Simulation summary

LaTlSeTe [R3m] by DFT-PBEsol -> elastic Debye temperature θ_D 169.5 K
In5Al2NP6 [P1], Ge replacing P (GeP) (site 3 of 6), 1 of 12 replaced by BEEF-vdW -> theoretical largest gap near E_F 0.285 eV, theoretical HOMO-LUMO gap 0.000 eV
Zn3Sn5O8 [P4mm] by RS-DDH -> theoretical energy gap 2.01 eV
Sc3ZrO6 [P2_1/m], neutral O vacancy (VO) (site 4 of 6), supercell of 40 atoms by HSEsol (remark: doubtful: the k-points may have missed a band edge, or a crossing of bands) -> average DOS within approximately ±0.4 eV of the Fermi level 0.048 states/eV per atom
Ti2CuAl3 [P6_3/mmc] by DFT-HSE06 (remark: doubtful: it includes the strain energy of another functional's geometry) -> formation enthalpy -0.43 eV per atom
LaNi2Ga [R-3m], Co substituting for Ni, 1 in 16 by SevenNet-0 (machine-learned potential) -> energy of substitution 0.48 eV
ordered W0.4Mo0.6S0.4Se1.6, Ta replacing W (TaW) (next to 6 Se) in a sheet, 25% Ta doping by r2SCAN+D3(BJ)-ATM -> theoretical largest gap near E_F 1.503 eV, theoretical HOMO-LUMO gap 0.000 eV
KMg4Sb3 [P4/mmm], neutral Sb vacancy (VSb) (8-fold site), 32 atoms per supercell, pure elements as reference by r2SCAN+D3(BJ) (remark: doubtful) -> defect formation enthalpy ΔH_f 3.46 eV